SrSnS3 in Cmcm, No. 63 by r²SCAN → mean Sr on-site force constant 79 N/m, mean Sn on-site force constant 150 N/m, mean S on-site force constant 101 N/m
CuWO4 in P-1, No. 2 by r²SCAN → mean Cu on-site force constant 204 N/m, mean W on-site force constant 810 N/m, mean O on-site force constant 271 N/m
Tl4HgI6 in P4/mnc, No. 128 by r2SCAN+rVV10 → mean Tl on-site force constant 20 N/m, mean Hg on-site force constant 71 N/m, mean I on-site force constant 39 N/m
CsBa2Br5 in P21/c, No. 14 by r2SCAN+rVV10 → mean Cs on-site force constant 28 N/m, mean Ba on-site force constant 68 N/m, mean Br on-site force constant 40 N/m
LaTi(PO4)2 in C2 by r2SCAN+U → mean La on-site force constant 162 N/m, mean Ti on-site force constant 304 N/m, mean P on-site force constant 1008 N/m, mean O on-site force constant 339 N/m
Rb5(HF2)F4·2H2O in Pccn by r²SCAN → mean Rb on-site force constant 42 N/m, mean O on-site force constant 491 N/m, mean H on-site force constant 207 N/m, mean F on-site force constant 71 N/m
KGdP2O7·2H2O in P21/c, No. 14 by r²SCAN → mean K on-site force constant 35 N/m, mean Gd on-site force constant 243 N/m, mean H on-site force constant 272 N/m, mean P on-site force constant 1027 N/m, mean O on-site force constant 399 N/m
Tl2HfSe3 in P21/m, No. 11 by r2SCAN+rVV10 → mean Tl on-site force constant 30 N/m, mean Hf on-site force constant 141 N/m, mean Se on-site force constant 94 N/m